crystal	space group	system	method	result
L12 TaCo$_{3}$	#221	+3% strain along the [111] axis, no transverse cell relaxation	PET-OMAD-S (machine-learned potential)	strain energy 15.97 meV per atom; stress along the uniaxial loading direction (positive for tension) 13.71 GPa
rhombohedral CaY$_{2}$ZrO$_{6}$	#146	-	B1WC	calculated energy gap 6.1 eV
orthorhombic CsAuS$_{2}$	#63	-	hybrid DFT (HSE06)	conduction-band effective mass 0.67 m₀
tetragonal CdTiN$_{2}$	#122	-	DFT (LDA)	average volume per atom 13 Å³ per atom